First-principles data

We ran HSE06 hybrid DFT on Li4AgAu3Se4 (C2/m) (remark: doubtful: it relaxed to a cell whose proportions differ from the given one's by over 8%) and found that its calculated smallest direct gap is 2.440 eV, its hole mass (harmonic mean over directions) is 0.508 m_e, its shear modulus (Hill average) is 8.96 GPa, its Young's modulus (Hill average) is 24.56 GPa, its Poisson's ratio (Hill average) is 0.371 and its longitudinal speed of sound in a polycrystal is 2.593 km/s.